Na6S4Zn [No. 186] by r²SCAN shifted to the HSE06 gap -> direct-transition absorption onset at α = 1 × 10⁴ cm⁻¹ 3.37 eV, theoretical absorption edge offset above E_g 0.12 eV, direct-transition absorption onset at α = 10 × 10⁴ cm⁻¹ 4.40 eV, α_direct at λ = 589 nm 0.00 per μm, maximum theoretical PV efficiency for a 0.5-micrometer-thick absorber (direct absorption only) 2.0 %